When monoclinic (P21/c) ZrO2 with Sm on 18.8% of the cation sites and compensating vacancies on 4.69% of the O sites (stress-free, one quasi-random Zr26Sm6O61 cell) is calculated with r2SCAN+rVV10, the average Z*_Born(Sm) is 4.03 e, the average Z*_Born(Zr) is 5.21 e and the average Z*_Born(O) is -2.62 e.
When tetragonal P42/nmc ZrO2 with Sm substituting 6.25% of the cation sites and charge-compensating vacancies on 1.56% of the O sites (fully relaxed, single Zr30Sm2O63 SQS) is calculated with r2SCAN+rVV10, the average Z*_Born(Sm) is 4.11 e, the average Z*_Born(Zr) is 5.43 e and the average Z*_Born(O) is -2.72 e.